First-principles data

Task: estimate the rev-vdW-DF2 result for the surface reaction HCO_ads → CH_ads + O_ads on C54-type TiSi₂(131) terminated by both Si and Ti atoms (axis convention a < b < c) (remark: this method missed its lab check).
Answer: reaction barrier measured from the adsorbed reactant 0.88 eV

Task: estimate the optB88-vdW//rev-vdW-DF2 result for the reaction Al(CH3)3* → Al(CH3)2* + CH3* on Rh(111) precovered with 1.3 acac per nm² (1.57 nm² cell, acac: acetylacetonate) (remark: the same calculation in rev-vdW-DF2 missed its lab check on clean surfaces' barriers; the top lies below the separated reactants or products).
Answer: reaction barrier measured from the adsorbed reactant -0.03 eV and ETS relative to the gas-phase reactant -2.17 eV

Q: What does r2SCAN+rVV10//rev-vdW-DF2 give for the reaction Cu(cod)* → Cu* + cod* on Al/Cu-terminated η2-CuAl(001) (axes b < c < a) (cod: 1,5-cyclooctadiene) (remark: the same calculation in rev-vdW-DF2 missed its lab check)?
A: The reaction barrier measured from the adsorbed reactant is 1.47 eV.

Task: estimate the RPBE//rev-vdW-DF2 result for the reaction Ir(MeCp)(cod)* → Ir(cod)* + (MeCp)* on Ir(111) precovered with 7.4 O per nm² (1.61 nm² cell, cod: 1,5-cyclooctadiene) (remark: includes a transfer of charge that depends on the cell, and is probably overstated; DFT didn't follow the whole path; the reactant is unbound in this method, so this means little).
Answer: reaction barrier measured from the adsorbed reactant 1.81 eV